DFT results

Q: What does r2SCAN give for TiTa<sub>3</sub> (No. 225)?
A: The second-highest principal plasma energy divided by the highest is 1, the solar absorption efficiency of a flat surface is 35 %, the luminous transmittance in daylight (200 nm film) is 0.00 %, the localised surface plasmon Q factor (−ε<sub>1</sub>/ε<sub>2</sub>) for 555 nm light is 0.00, the R(555 nm) is 38 % and the absolute reflectance anisotropy between polarizations at 555 nm is 0 points.

Q: What does r2SCAN give for Mn<sub>3</sub>FeS<sub>6</sub> (No. 148)?
A: The crystal density is 3.88 g cm⁻³, the energy relative to competing phases is 53 meV/atom, the atomisation energy per atom is 4.00 eV/atom and the density of states at the Fermi level is 0.31 per eV per atom.

Task: estimate the r2SCAN result for NiRh<sub>3</sub>O<sub>6</sub> (No. 10).
Answer: bulk modulus B<sub>0</sub> 222 GPa

Task: estimate the r2SCAN result for MnFeAl<sub>4</sub> (No. 123).
Answer: second-highest principal plasma energy divided by the highest 1, solar absorption efficiency of a flat surface 48 %, localised surface plasmon Q factor (−ε<sub>1</sub>/ε<sub>2</sub>) for 1064 nm light 0.00, R(1064 nm) 53 % and absolute reflectance anisotropy between polarizations at 1064 nm 6 points

Task: estimate the r2SCAN result for the (110) facet of stannite CuZn<sub>2</sub>GaSe<sub>4</sub>.
Answer: surface formation energy 0.4 J m-2

Task: estimate the strained cells' levels (r²SCAN, without spin-orbit coupling) result for Cu2CdSiTe2Se2 (Fmm2).
Answer: conduction-band deformation potential 4.5 eV

Task: estimate the r2SCAN result for HfTiN (No. 31).
Answer: net spin moment 0.0 Bohr magnetons per atom

Task: estimate the Meep, on r²SCAN+U with the gap of HSE06 result for CuV<sub>2</sub>O<sub>6</sub> (No. 2) (gap: HSE06).
Answer: mask ΔBF between two pitches 11.8 nm and image contrast of the mask's dense lines 99.9 %